{"compound": "ilmenite-type magnesium metastannate (11-20)", "system": "10.7 Å thin film", "method": "revPBE+D3(BJ)", "remark": "doubtful: it includes the strain energy of another functional's geometry", "surface formation energy [J/m²]": 1.98}